Computed values

Crystal; Space group; Method; Result
BaPd2Al; P6_3/mmc; DFT (r2SCAN); "barium 5d density of states at the Fermi energy per eV per barium atom 0.50; palladium 4d density of states at the Fermi energy per eV per palladium atom 0.17; aluminum 3p density of states at the Fermi energy per eV per aluminum atom 0.52"
Ag6BiCl12; R-3; r²SCAN+rVV10; "silver 4d density of states at the Fermi energy per eV per silver atom 0.76; bismuth 6s density of states at the Fermi energy per eV per bismuth atom 0.025; bismuth 6p density of states at the Fermi energy per eV per bismuth atom 0.040; chlorine 3p density of states at the Fermi energy per eV per chlorine atom 0.55"
Sc2FeSnC; P4/mmm; DFT (r2SCAN); "scandium 3d density of states at the Fermi energy per eV per scandium atom 0.41; iron 3d density of states at the Fermi energy per eV per iron atom 0.42; tin 5s density of states at the Fermi energy per eV per tin atom 0.015; tin 5p density of states at the Fermi energy per eV per tin atom 0.19; carbon 2p density of states at the Fermi energy per eV per carbon atom 0.092"
Ca6Rh2Sn; Immm; DFT (r2SCAN); "calcium 3d density of states at the Fermi energy per eV per calcium atom 0.25; rhodium 4d density of states at the Fermi energy per eV per rhodium atom 0.36; tin 5s density of states at the Fermi energy per eV per tin atom 0.032; tin 5p density of states at the Fermi energy per eV per tin atom 0.30"
LiThPt; P4/nmm; DFT (r2SCAN); "thorium 6d density of states at the Fermi energy per eV per thorium atom 0.51; thorium 5f density of states at the Fermi energy per eV per thorium atom 0.23; platinum 5d density of states at the Fermi energy per eV per platinum atom 0.054"
Nb3Ru3Ge2Si; P31m; DFT (r2SCAN); "niobium 4d density of states at the Fermi energy per eV per niobium atom 0.94; ruthenium 4d density of states at the Fermi energy per eV per ruthenium atom 0.72; germanium 4s density of states at the Fermi energy per eV per germanium atom 0.010; germanium 4p density of states at the Fermi energy per eV per germanium atom 0.089; silicon 3p density of states at the Fermi energy per eV per silicon atom 0.16"
TiFe2Rh; F-43m; DFT (r2SCAN); "titanium 3d density of states at the Fermi energy per eV per titanium atom 0.43; iron 3d density of states at the Fermi energy per eV per iron atom 0.19; rhodium 4d density of states at the Fermi energy per eV per rhodium atom 0.16"
NiPtSn; P21/m; DFT (r2SCAN); "nickel 3d density of states at the Fermi energy per eV per nickel atom 0.84; platinum 5d density of states at the Fermi energy per eV per platinum atom 0.25; tin 5s density of states at the Fermi energy per eV per tin atom 0.081; tin 5p density of states at the Fermi energy per eV per tin atom 0.30"